| compound | symmetry | case | method | remark | result | lab value |
|---|---|---|---|---|---|---|
| amorphous InGaZnO4 | - | O atom (bonded to 1 In, 2 Ga and 1 Zn; to 2 Ga and 1 Zn without the defect; 3.08 Å from the defect) at interstitial H (charge -1; as a hydroxyl; nearest metals Ga at 2.4 Å, Ga at 2.5 Å, Ga at 2.7 Å, In at 2.8 Å and Ga at 2.9 Å) | LAK on r²SCAN geometries | such values missed their lab check; a learned potential made the glass; it may ionize in a larger cell; metals trap two of the electrons, and in HSE06 such forms are almost never as stable as charge +1 | electric quadrupole coupling constant C_Q of the O-17 nucleus -1.72 MHz | - |
| CF₂ on CH₃-terminated Si(111), all top-layer Si dangling bonds capped by CH₃ | - | coverage 0.87 per nm², intact | r²SCAN+rVV10 | at best metastable, as a reacted form is lower in r2SCAN+rVV10 | shortest nonbonded C···H distance between adsorbate C and surface H 2.63 Å; maximum adsorption-induced C–F bond length change 0.003 Å | - |
| HfO₂ (polar orthorhombic, No. 29) doped with Sc and Ta on 3.12% and 3.12% of the cation sites respectively | - | stress-free, one quasi-random Hf30ScTaO64 cell, uniform polarization reversal with the polar and spacer layers swapping roles | r²SCAN | not checked against measurements | barrier height for polarization switching 58.7 meV per formula unit; E_reversed − E_initial (dopants fixed in place) -0.2 meV per formula unit; Ps along c (ΔP/2) 52.1 μC/cm2 | - |
| Cl adsorbed at 11.9 nm⁻² on Ru(0001) bearing a 0.25 ML (2×2) adlayer of hcp-site O | - | 1.01 nm² cell | r²SCAN+rVV10 | a rebuilt layer, which a real surface needn't reach; from a provisional projection | average ICOHP of intact back bonds to O and Ru before modification, for surface Ru that bonds to 1 added Cl -1.65 eV; ⟨ICOHP⟩ after modification (intact back bonds to O and Ru, surface Ru with 1 added Cl) -1.64 eV | - |
| pair of neutral K and Mo atoms in vacuum | - | lowest electronic state found | scalar-relativistic r²SCAN | - | E(next) − E(lowest) for the electron configurations found at R = 1.6 Å 0.25 eV; E(next) − E(lowest) for the electron configurations found at R = 1.8 Å 0.02 eV; E(next) − E(lowest) for the electron configurations found at R = 2 Å 0.56 eV; E(next) − E(lowest) for the electron configurations found at R = 2.2 Å 0.68 eV; E(next) − E(lowest) for the electron configurations found at R = 2.4 Å 0.78 eV; E(next) − E(lowest) for the electron configurations found at R = 2.6 Å 0.66 eV | - |
| SiH₄_ads → SiH₃_ads + H_ads on silicon-terminated tetragonal MoSi₂(112) | - | - | harmonic transition-state theory on RPBE//rev-vdW-DF2 | - | log10 kb (s⁻¹ per site, unit coverages) at 300 °C -2.3; log10 of the reaction probability per gas-surface collision at 300 °C -8.7 | - |
| tantalum disilicide | P6₄22, No. 181 | (101̄1) face, outer planes as cut: Si/TaSi/Ta/TaSi at depths of 0.0/0.5/1.1/1.7 Å | r²SCAN+rVV10//rev-vdW-DF2 | not checked against measurements | E_vac − EF 4.64 eV | TaSi2 (P6222): work function 4.71 eV (298 K) |
| organosilicate glass (SiCOH) with one methyl group to each Si (modelled as Si22C22O33H66) | - | one CO2 molecule, at one cell's bottleneck, centred 0.97 Å from the nearest atom of the undisturbed glass, closest contact O to H 2.51 Å | r²SCAN+rVV10 | the glass is a bond-switching model; a lower path may be missing | diffusion jump length λ 5.3 Å; max. net displacement of a matrix atom in the diffusion jump 2.2 Å; activation energy for that single hop out of the shallower well (coarser computational settings) 0.12 eV; activation energy for that single hop out of the deeper well (coarser computational settings) 0.36 eV | - |
| amorphous HfO₂/amorphous InGaZn₄O₇ heterostructure | - | model's 4 O atoms bonded to three Hf and one Zn in the amorphous HfO2 in a stack | PBEsol on HSE06 geometries | atoms' shifts narrowly missed their lab check; one small model of the interface; includes this model's interface dipole | average initial-state O 1s core-level shift relative to the mean binding energy inside the amorphous InGaZn₄O₇ -0.69 eV; initial-state O 1s XPS shift (minimum, referenced to the average peak position inside the amorphous InGaZn₄O₇ film) -0.79 eV; O 1s ΔBE_max (initial state, vs. a-InGaZn₄O₇ interior mean) -0.54 eV | - |
| aqueous reaction of HF with Si(NH₂)₂F–NHSiH₃ (a molecular model of silicon nitride) to cleave the Si–N linkage | - | 1 further explicit water, etchant at 1 mol/L, associative path | r²SCAN-D4/SMD//B3LYP-D4 | this method missed its lab check; probably overstates the barrier, as another protonated group would leave first; ωB97M-V's Si-N barriers are far below those from measured etch rates | overall free-energy barrier ΔG‡ (25 °C, largest climb from the reactants or any earlier minimum) 70.3 kJ/mol; log10(k_Eyring/s⁻¹) per bond at 25 °C with 1 mol/L etchant 0.5 | - |
| TiSi2 | Fddd | free-standing 0.85 nm thick (001) film, with a the shortest axis and c the longest, 4 atomic layers | RPBE on rescaled r²SCAN geometries | - | electronic density of states at the Fermi energy, N(EF) 0.769 states/(eV atom) | - |
| Cl substituting for W at the coincidence interface of tetragonal WSi2(110) with Ti-terminated TiN(111) | - | one solute atom per 0.71 nm², matched at 4:9 surface cells, rotated by 0.2°, TiN strained by 1.2% and 0.4% | RPBE | the same calculation in r2SCAN missed its lab check; an idealized interface, with no sites tried inside the TiN; the conductor would break within itself first | ΔW_sep per solute atom (Rice-Wang), solute on the WSi₂ fracture surface, negative for embrittlement -3.39 eV | - |
| gaseous SiCl | - | name: chlorosilylidyne radical | ωB97X-D3(BJ) | - | zero-point energy 0.034 eV; vibrational frequency (harmonic) 544 cm-1 | - |
| bare Cu(100) surface | - | ordered monolayer of the phosphonic acid C18H39O3P (R-PO(OH)2 → RPO3* + H2, R = octadecyl), 5.26 molecules per nm², 2 per cell | BEEF-vdW on rev-vdW-DF2 geometries | not checked against measurements | grafting energy per molecule from the vapour onto the ungrafted surface (favourable when negative) -0.68 eV; work function Φ of the uncoated substrate 4.74 eV | - |
| bare Ru(0001) versus β-Si3N4(0001) with 6.0 OH and 6.0 NH per nm² | - | initial uptake of tricarbonyl(trimethylenemethane)ruthenium after the inhibitor acetic acid (100 Pa; a full layer wherever it stays), precursor at 10 Pa | transition-state theory on optB88-vdW//r²SCAN+rVV10 (no better than guessing on published processes) | r2SCAN+rVV10 missed its lab check on sticking probabilities; first steps on ideal surfaces, not a film's selectivity; the slab has a lower form; this approach missed its lab check on selectivity; uptake on Ru(0001) is rough; uptake on hydroxylated Si3N4 may be too low | log10(rate on Ru(0001) / rate on hydroxylated Si₃N₄) at 150 °C -13.7 | - |
| gas-phase reaction SnMe2(NMe2)2 → SnMe2(NMe2) + NMe2 | - | - | CCSD(T)//PBE0-D3(BJ) | not checked against measurements | bond dissociation energy at 298 K (as an enthalpy) 261.4 kJ/mol | - |
| 2H-MoSe2 | P63/mmc | interstitial Cl, with the pure elements as reservoirs | r²SCAN+rVV10 with HSE06 band edges | a lower state may be missing; not converged with the cell's size; not checked against measurements | energy of defect formation with the Fermi level at the gap centre 1.95 eV; favoured charge state with the Fermi energy at the middle of the band gap -1 e | - |
| low quartz (silica) | - | beryllium-for-silicon substitution, net spin 1 μB at charge +1 and 0 μB at charge 0 | HSE06 | the same atoms are lower as another defect; the spin is unsure | donor level (0/+) above Ev 0.69 eV; donor level (0/+) below Ec 7.14 eV | - |
| MoO₂Br₂ on the (110) surface of molybdenum precovered with 3.6 bromine atoms per nm² | - | 1.12 nm² cell | rev-vdW-DF2 | this method missed its lab check on clean surfaces; the layer rearranges into a higher form than its reference, and a lower one may exist; it may split as it lands | energy of adsorption (negative = exothermic) -4.84 eV; E_ads − E_ads(clean surface), positive if weaker 0.60 eV | - |
| O vacancy near the interface between monoclinic HfO₂(001) and amorphous SiO₂, HfO₂ on top | - | 6.2 Å into the amorphous SiO2 from interface 1, at a site bonded to 2 Si | r²SCAN | one site in one model; a metastable level in HSE06; the same calculation in HSE06 missed its lab check | ε(+1/0) − E_VBM (monoclinic HfO₂) 0.51 eV | - |
| bare TiN(100) surface | - | bis(tert-butylimido)bis(dimethylamido)molybdenum adsorbed on a full inhibitor layer of trimethoxy(propyl)silane (bound by Si(nPr)(OMe)3 → SiC5H13O2* + CH3O*; 1.7 per nm²), 1.78 nm² cell | transition-state theory on optB88-vdW//r²SCAN+rVV10 | not checked against measurements; its electronic state is in doubt; with estimated vibrations | log10 of the rate constant for non-dissociative desorption in s⁻¹ at 150 °C 9.7; log10 of the rate constant for non-dissociative desorption in s⁻¹ at 250 °C 11.6; log10 of the rate constant for non-dissociative desorption in s⁻¹ at 350 °C 12.9 | - |
| Σ59 (7-13)[11-2] symmetric tilt grain boundary in rock-salt ZrN | - | - | PBEsol | not checked against measurements | work of separation into two free surfaces 2.30 J m-2 | - |
| monoclinic hafnium oxide | - | gold-for-hafnium substitution, net spin 1 μB at charge 0 and 0 μB at charge -1 | r²SCAN | one charge is never the lowest (negative U); the host also self-traps holes; from an extrapolated curve; such barriers missed their lab check, and real ones can be far lower | ΔEb for hole capture, q = -1 (classical, from potential energy curves along the configuration coordinate) 0.07 eV; Marcus barrier height for hole trapping at the defect with charge -1 0.10 eV | - |
| dissociative electron ionisation of an isolated AsO₂H molecule giving neutral AsO₂, H⁺ and 2 outgoing electrons | - | - | B2GP-PLYP-D3(BJ)//ωB97X-D3(BJ) | not checked against measurements | thermodynamic energy threshold E_thr at 0 K 15.97 eV | - |